Calculated properties

crystal, space group, system, functional, result
Sc2PSe, P4/mmm, -, DFT (r2SCAN), density of states within about 0.2 eV of the Fermi level 0.372 states/eV per atom; mean Fermi velocity 6.606 10⁵ m/s; shear modulus (Hill average) 65.86 GPa; Young's modulus (Hill average) 161.2 GPa; elastic constant C11 179.4 GPa; elastic constant C12 80.52 GPa
Cu3Au-type TaIr₃, -, under 4 GPa pressure, DFT (PBEsol), density of states within about 0.2 eV of the Fermi level 0.355 states/eV per atom; mean Fermi velocity 6.214 10⁵ m/s